Computed values

r2SCAN+U+rVV10 run on AgAsMnO4 (Pnma) finished: shear modulus = 36 GPa, Young's modulus = 98 GPa
r2SCAN run on Nb7Pd4Pt12Au4 (Cm) finished: shear modulus = 80 GPa, Young's modulus = 214 GPa
r2SCAN run on AlLi2Ta (F-43m) finished: shear modulus = 36 GPa, Young's modulus = 92 GPa
r2SCAN run on CLa3Sb (Pnma) finished: shear modulus = 28 GPa, Young's modulus = 73 GPa
r2SCAN+rVV10 run on IrSbSr (Pnma) finished: shear modulus = 39 GPa, Young's modulus = 104 GPa
r2SCAN+rVV10 run on F8NbNi (P-1) finished: shear modulus = 20 GPa, Young's modulus = 48 GPa
r2SCAN run on N2O3Zr3 (Cm) finished: shear modulus = 75 GPa, Young's modulus = 198 GPa
r2SCAN run on HP1-silicon disulfide (P21/c) finished: shear modulus = 8 GPa, Young's modulus = 19 GPa
r2SCAN run on Ge2HfO12Sr4Ti (P3221) finished: shear modulus = 122 GPa, Young's modulus = 301 GPa
r2SCAN run on Hf2TaN3 (P-3m1) finished: shear modulus = 160 GPa, Young's modulus = 408 GPa
r2SCAN+rVV10 run on ordered W0.5Mo0.5Se2 (P-6m2) finished: shear modulus = 36 GPa, Young's modulus = 88 GPa
r2SCAN+rVV10 run on LiN2NaSn2 (Pmc21) finished: shear modulus = 32 GPa, Young's modulus = 81 GPa
r2SCAN run on Co2CrN3 (Imm2) finished: shear modulus = 52 GPa, Young's modulus = 141 GPa
r2SCAN run on F12H12N3NaSn4 (P1) finished: shear modulus = 8 GPa, Young's modulus = 20 GPa
r2SCAN+U run on FeMg4Mn2NiO8 (I4/mmm) finished: shear modulus = 100 GPa, Young's modulus = 250 GPa
r2SCAN+rVV10 run on KTaSeS (P63mc) finished: shear modulus = 50 GPa, Young's modulus = 124 GPa
r2SCAN run on Ca2Ir2Sn (C2/c) finished: shear modulus = 39 GPa, Young's modulus = 101 GPa
r2SCAN run on GdIn31O48 (R-3) finished: shear modulus = 63 GPa, Young's modulus = 169 GPa
r2SCAN run on CoIr2 (P-6m2) finished: shear modulus = 153 GPa, Young's modulus = 394 GPa
r2SCAN run on C5Hf2Nb4Ti (C2/m) finished: shear modulus = 132 GPa, Young's modulus = 330 GPa
r2SCAN run on chalcopyrite magnesium silicon arsenide finished: shear modulus = 32 GPa, Young's modulus = 83 GPa
r2SCAN+rVV10 run on S2SnSr (R-3m) finished: shear modulus = 32 GPa, Young's modulus = 80 GPa
r2SCAN run on MgN4Ta2Zr (P-3m1) finished: shear modulus = 176 GPa, Young's modulus = 434 GPa
r2SCAN run on Cs4Cd6S9 (P1) finished: shear modulus = 9 GPa, Young's modulus = 23 GPa
PBEsol run on SV4W5 (Cmcm) finished: shear modulus = 126 GPa, Young's modulus = 325 GPa
r2SCAN run on FePSc (P-62m) finished: shear modulus = 96 GPa, Young's modulus = 231 GPa
r2SCAN run on SrBe3O4 (P-62c) finished: shear modulus = 85 GPa, Young's modulus = 214 GPa
r2SCAN+rVV10 run on Ba3HgNa2Po2Te2 (R-3m) finished: shear modulus = 16 GPa, Young's modulus = 41 GPa
r2SCAN run on GeNi12Sn2Zn9 (Cm) finished: shear modulus = 46 GPa, Young's modulus = 127 GPa
r2SCAN+rVV10 run on Cs3N8O8Sc8Zr4 (R-3m) finished: shear modulus = 45 GPa, Young's modulus = 120 GPa
r2SCAN run on BiLaMg6O9 (P21/m) finished: shear modulus = 58 GPa, Young's modulus = 146 GPa
r2SCAN run on AgAl2LiS4 (I-4) finished: shear modulus = 23 GPa, Young's modulus = 62 GPa